| Compound | Case | Theory | Remark | Result |
|---|---|---|---|---|
| substrate-free ultrathin HfO2 film (polar orthorhombic Pmn21 parent phase, (101) orientation, 6 cation layers) | indexed on a 3.4 × 5.1 × 3.8 Å cell, 1×2 cell, with 1 × (O²⁻ added on the positive face and O²⁻ taken off on the negative face) per 52 Å² cell | r2SCAN+rVV10 | not checked against measurements; it may have no barrier to the lower form; only metastable | mean d(M–O_2c) at the P⁻ surface 1.95 Å; average partial charge (Bader) of O with cation coordination number 2 at the negative polar surface -1.22 e; mean d(M–O_3c) at the P⁻ surface 2.12 Å; average partial charge (Bader) of O with cation coordination number 3 at the negative polar surface -1.34 e |
| free-standing (011) slab of monoclinic (P21/c) ZrO2 with 4 cation layers | clean surface | r2SCAN+rVV10 | not checked against measurements | average bond length d_avg of surface O coordinated to 2 metal atoms 1.97 Å; average Bader charge of 2-fold coordinated surface O -1.21 e; average bond length d_avg of surface O coordinated to 3 metal atoms 2.13 Å; average Bader charge of 3-fold coordinated surface O -1.33 e |